First-principles data

We ran r2SCAN+rVV10 on HfO₂ + 3.12 at.% Mg (cation basis), orthorhombic Pbca, antipolar, with 1.56% of O sites empty to balance the dopant charge (epitaxially strained to the (111) plane of the polar phase at -3% biaxial strain, in its own lowest-energy orientation, single Hf₃₁MgO₆₃ SQS) and found that its effective coordination number around Mg is 5.7, its average bond length lav of Mg is 2.089 Å, its effective coordination number around Hf is 6.7, its average bond length lav of Hf is 2.109 Å, its effective coordination number around O is 3.4 and its average bond length lav of O is 2.108 Å.